{"compound": "InGa₇P₂As₆", "space_group": "Cmm2, No. 35", "system": "neutral point defect As_Ga (site 1 of 5), 32-atom simulation cell, with respect to the elemental phases", "method": "mBEEF", "remark": "doubtful: it includes the strain energy of another functional's geometry", "defect formation energy [eV]": 2.4}
{"compound": "CoNi3", "space_group": "P-6m2", "system": "(11-20) surface, 6.1 Å film", "method": "HSE06", "theoretical energy gap [eV]": 0.0}
{"compound": "ScZn₂BiO₆", "space_group": "R3, No. 146", "system": "point defect In_Zn (site 2 of 2), 1 out of 8", "method": "r2SCAN", "theoretical widest band gap in the vicinity of the Fermi level [eV]": 2.394, "theoretical E_gap (HOMO-LUMO) [eV]": 0.000}
{"compound": "GdNbO4", "space_group": "I41/a", "system": "(101) surface, 9.4 Å film", "method": "PBEsol", "electron affinity χ [eV]": 2.5}